Simulation summary

Task: estimate the r2SCAN+rVV10 result for Br4 Cl3 Nb3 Te1 (P3m1, no. 156).
Answer: ⟨q$_{Bader}$⟩(Nb) 1.49 e, ⟨q$_{Bader}$⟩(Te) -0.39 e, ⟨q$_{Bader}$⟩(Br) -0.57 e and ⟨q$_{Bader}$⟩(Cl) -0.59 e

Task: estimate the r²SCAN result for Co8 Hf1 Y3 (R3m, no. 160).
Answer: ⟨q$_{Bader}$⟩(Y) 1.45 e, ⟨q$_{Bader}$⟩(Hf) 1.36 e and ⟨q$_{Bader}$⟩(Co) -0.71 e

Task: estimate the r²SCAN result for TaVSn (Cmcm).
Answer: ⟨q$_{Bader}$⟩(Ta) 0.15 e, ⟨q$_{Bader}$⟩(V) 0.58 e and ⟨q$_{Bader}$⟩(Sn) -0.73 e

Q: What does r²SCAN give for Ca3 Ge4 Ir2 (C2/m, no. 12)?
A: The ⟨q$_{Bader}$⟩(Ca) is 1.38 e, the ⟨q$_{Bader}$⟩(Ir) is -1.20 e and the ⟨q$_{Bader}$⟩(Ge) is -0.44 e.

Task: estimate the r2SCAN+rVV10 result for Cu1 La1 Sr1 Te3 (Cmcm, no. 63).
Answer: ⟨q$_{Bader}$⟩(Sr) 1.50 e, ⟨q$_{Bader}$⟩(La) 1.71 e, ⟨q$_{Bader}$⟩(Cu) 0.14 e and ⟨q$_{Bader}$⟩(Te) -1.12 e

Task: estimate the r2SCAN+U result for Cl8 K1 Li1 Np2 (P-1, no. 2).
Answer: ⟨q$_{Bader}$⟩(K) 0.86 e, ⟨q$_{Bader}$⟩(Li) 0.93 e, ⟨q$_{Bader}$⟩(Np) 2.12 e and ⟨q$_{Bader}$⟩(Cl) -0.75 e

Task: estimate the r²SCAN result for Au2 Cu6 Mn1 (C2/m, no. 12).
Answer: ⟨q$_{Bader}$⟩(Mn) 0.90 e, ⟨q$_{Bader}$⟩(Cu) 0.08 e and ⟨q$_{Bader}$⟩(Au) -0.68 e

Q: What does r²SCAN give for BaSi2B2O8 (Pnma)?
A: The ⟨q$_{Bader}$⟩(Ba) is 1.69 e, the ⟨q$_{Bader}$⟩(Si) is 3.34 e, the ⟨q$_{Bader}$⟩(B) is 2.46 e and the ⟨q$_{Bader}$⟩(O) is -1.66 e.

Task: estimate the r2SCAN+rVV10 result for Ag1 S1 Sb1 (Pnma, no. 62).
Answer: ⟨q$_{Bader}$⟩(Ag) 0.33 e, ⟨q$_{Bader}$⟩(Sb) 0.45 e and ⟨q$_{Bader}$⟩(S) -0.78 e

Q: What does r²SCAN give for Al1 Pd1 Ru1 Sc1 (Pmmm, no. 47)?
A: The ⟨q$_{Bader}$⟩(Sc) is 1.55 e, the ⟨q$_{Bader}$⟩(Ru) is -1.59 e, the ⟨q$_{Bader}$⟩(Pd) is -1.48 e and the ⟨q$_{Bader}$⟩(Al) is 1.52 e.

Task: estimate the r2SCAN+rVV10 result for Na3 Pu3 Se8 Sn1 (R-3m, no. 166).
Answer: ⟨q$_{Bader}$⟩(Na) 0.86 e, ⟨q$_{Bader}$⟩(Pu) 1.75 e, ⟨q$_{Bader}$⟩(Sn) 1.29 e and ⟨q$_{Bader}$⟩(Se) -1.14 e

Q: What does r²SCAN give for In2 Pd3 Ti2 (R-3m, no. 166)?
A: The ⟨q$_{Bader}$⟩(Ti) is 1.47 e, the ⟨q$_{Bader}$⟩(Pd) is -1.13 e and the ⟨q$_{Bader}$⟩(In) is 0.23 e.